DFT results

wurtzite GaN with Mg on 16.7% of the cation sites and Ti on 16.7% of the cation sites, stress-free, one quasi-random Ga32Mg8Ti8N48 cell | DFT (LDA) (remark: not checked against measurements) | electromechanical coupling kt² 4.3 %
wurtzite Al0.75Sc0.25N with As on 2.08% of the anion sites, stress-free, one quasi-random Al36Sc12N47As cell | r2SCAN+rVV10 (remark: this method missed its lab check) | electromechanical coupling kt² 14.4 %
Mg-Hf co-doped wurtzite GaN with 25% Mg and 25% Hf on the cation sites, cell and ions relaxed to zero stress, single Ga24Mg12Hf12N48 SQS cell | r2SCAN+rVV10 (remark: not checked against measurements) | electromechanical coupling kt² 23.0 %
Mg-Zr co-doped wurtzite AlN with 8.33% Mg and 8.33% Zr on the cation sites, (0001) layer biaxially strained by -3%, one Al40Mg4Zr4N48 quasirandom cell, no configurational averaging | DFT (LDA) (remark: the same calculation in r2SCAN+rVV10 missed its lab check) | electromechanical coupling kt² 5.5 %